formula & symmetry & system & functional & remark & A$_{iso}$(⁶⁹Ga) [MHz] & anisotropic part (A∥ − a$_{iso}$)/2 of the ⁶⁹Ga hyperfine interaction [MHz] \\
\hline
wurtzite gallium mononitride & P6$_3$mc, hexagonal & Fe at an interstitial site (Fe$_\text{i}$), charge +3, spin 5/2, about C3v symmetry, nucleus: Ga with 4 N at 1.93 to 2.02 Å, 4.21 Å from the atom with the most spin, mean of 3 alike & r2SCAN on HSE06 geometries & the isotropic part lacks core polarization; in a test radical the isotropic part was over 25% off the all-electron value & 1.36 & 0.80 \\